HSE06+D3(BJ) predicts that zirconium titanium tin sulfide (ZrTiSnS₆) in R3 has an electron effective mass m* of 0.71 m0.

HSE06+D3 gives a 2D sheet of MgPSe₃ in R3̄ (3L) (remark: doubtful: two programs disagree under rVV10) an electron effective mass m* of 0.40 m0.

DFT-PBEsol gives ordered Ag₂SiSe₀.₅S₀.₅Te₂ in Cm (remark: doubtful: the gap is so narrow that the bands may be inverted) an electron effective mass m* of 0.09 m0.

DFT (r2SCAN) gives RbSrCl₂Br in P4/mbm an electron effective mass m* of 0.41 m0.

DFT (r2SCAN) gives BiSb₃TeS₅ in Pm an electron effective mass m* of 0.28 m0.

MS-PBEl predicts that KInSbH in R3m has an electron effective mass m* of 0.07 m0.

GLLB-SC gives a 2D sheet of ZrSn₃S₇Se in Pm (2L) an electron effective mass m* of 0.37 m0.

SOGGA gives ordered Bi₂Sn₀.₅Si₀.₅O₅ in Cm (remark: doubtful) an electron effective mass m* of 0.57 m0.

OFR2 gives In₃Al₃SeSTe₄ in Cm (remark: doubtful) an electron effective mass m* of 0.32 m0.

TPSS gives a 2D sheet of ordered Sn₀.₅Ge₀.₅Se₀.₆₂₅Te₀.₃₇₅ in Pm (2L) (remark: doubtful: the cells may differ in a second way, such as a distortion that only some of them made, so their differences needn't come from the stated change) an electron effective mass m* of 1.25 m0.

r²SCAN+D3(BJ) predicts that Ba2Bi2O2Te3 in C2/m (remark: doubtful) has an electron effective mass m* of 0.29 m0.

HSE12s predicts that a 2D sheet of RhClI₂ in C2/m (2L) has an electron effective mass m* of 1.53 m0.

HISS gives ordered W₀.₆Mo₀.₄S₁.₂Se₀.₈ in Cm (remark: doubtful) an electron effective mass m* of 0.59 m0.

vdW-DF2 predicts that V₂Se₃SH₂ in Pm (remark: doubtful) has an electron effective mass m* of 1.17 m0.

hybrid DFT (HSE06) predicts that ordered AgZn₂Al₀.₅Ga₀.₅Se₄ in Amm2 has an electron effective mass m* of 0.13 m0.

r²SCAN+D3(BJ) gives a 2D sheet of tin zinc sulfide (SnZnS₂) in Cm (2L) an electron effective mass m* of 0.40 m0.

DFT-PBEsol gives magnesium tin oxide (Mg₂Sn₃O₈) in C2/m an electron effective mass m* of 0.29 m0.

r²SCAN+rVV10 gives a 2D sheet of Sn₂InSbTe₅ in Cmc2₁ (2L) an electron effective mass m* of 0.31 m0.

TM gives a 2D sheet of HRhS₂ in Pmn2₁ (1L) (remark: doubtful) an electron effective mass m* of 0.18 m0.

r²SCAN+D4 predicts that barium thallium arsenide (BaTlAs) in P3m1 has an electron effective mass m* of 0.33 m0.

DFT-PBEsol predicts that Ga3Al2BAs6 in Cm has an electron effective mass m* of 0.08 m0.

r²SCAN+D3(BJ) predicts that ordered In₀.₅Al₀.₅S₀.₂₅Se₀.₇₅ in Pm (remark: doubtful) has an electron effective mass m* of 0.39 m0.

DFT (LDA) predicts that ScBi3Se6 in P21/m has an electron effective mass m* of 0.25 m0.

hybrid DFT (HSE06) predicts that InGaAl₄P₂Sb₄ in Cm has an electron effective mass m* of 0.21 m0.

DFT (LDA) predicts that a 2D sheet of gallium chloride (GaCl) in C2/m (1L) has an electron effective mass m* of 0.09 m0.

DFT-PBEsol predicts that MgZn2HgTe4 in I-4 has an electron effective mass m* of 0.08 m0.

hybrid DFT (HSE06) gives Ge₃S₂I₂ in C2/m an electron effective mass m* of 0.21 m0.

r²SCAN+D3(BJ)-ATM predicts that YHOSe in P2₁/m has an electron effective mass m* of 1.44 m0.

HLE16 predicts that Cd2Zn3Se2Te3 in Cm has an electron effective mass m* of 0.16 m0.

DFT (LDA) predicts that a 2D sheet of ordered W₀.₅Mo₀.₅S₁.₅Se₀.₅ in P2/m (2L) (remark: doubtful) has an electron effective mass m* of 0.58 m0.

DFT (r2SCAN) predicts that barium magnesium sulfide (BaMg₂S₃) in Immm has an electron effective mass m* of 0.45 m0.

vdW-DF3-opt1 predicts that ordered Cs₂As₀.₅P₂.₅ in Cm has an electron effective mass m* of 0.55 m0.